Simulation summary

* Ba3Pt2Au4 [C2/m]: r2SCAN elastic constant C46 4.1 GPa